Calculated properties

W2HfS5Te in P3m1, no. 156 by r2SCAN -> N(E) within ~0.2 eV of EF 0.154 states/eV per atom
Ta4Ga3Al intermetallic in Pmm2, no. 25 by r2SCAN+SOC -> N(E) within ~0.2 eV of EF 0.210 states/eV per atom
iron telluride (FeTe3) in P21/m, no. 11 by MS-PBEl -> N(E) within ~0.2 eV of EF 0.523 states/eV per atom
TiCuGa2 intermetallic in Cmcm, no. 63 by LDA -> N(E) within ~0.2 eV of EF 0.674 states/eV per atom
Bi3Se4 in R-3m, at 2 GPa by LDA -> N(E) within ~0.2 eV of EF 0.392 states/eV per atom
Cu2O in P42/mnm by TM -> N(E) within ~0.2 eV of EF 0.148 states/eV per atom
HfTa2S2Se4 in P3m1, no. 156, +1.5% isotropic strain within the (0001) plane by TASK -> N(E) within ~0.2 eV of EF 0.539 states/eV per atom
Ca3Y intermetallic in Cmmm, no. 65, P = 4 GPa by GAM -> N(E) within ~0.2 eV of EF 1.658 states/eV per atom, average electron speed at the Fermi level 1.753 10⁵ m/s